Computed values

At the HSE06 + spin-orbit coupling level, InxGa1−xP (x = 0.625)/AlAs (substrate: GaAs(001)) shows an electron barrier from the first layer into the second layer of 0.111 eV, a hole barrier from the first layer into the second layer of 0.115 eV, a theoretical bandgap of the first layer of 1.75 eV and a theoretical bandgap of the second layer of 1.97 eV.

At the r²SCAN level, Tl dissolved in Ni at 550 K shows a free energy of solute segregation to grain boundaries of -0.948 eV, a GB segregation energy at the energetically preferred site of -1.35 eV and a misfit volume ΔV of 10.9 Å^3.

According to r²SCAN+rVV10, cubic LaSn3(110)/HfO2(100) (Pca21) has a shortest nearest-neighbour distance across the interface of 2.33 Å and an interface dipole potential of -0.775 eV.

At the r²SCAN+rVV10 level, cubic ZrOS(100)/cubic MgS(100) shows an ideal work of separation of 1.07 J m⁻², a shortest nearest-neighbour distance across the interface of 1.97 Å and an interface dipole potential of 0.107 eV.